Task: estimate the r²SCAN result for CaFe<sub>2</sub>Si<sub>2</sub> (I4/mmm).
Answer: ρλ along the worst axis 44.5 ×10⁻¹⁶ Ω m²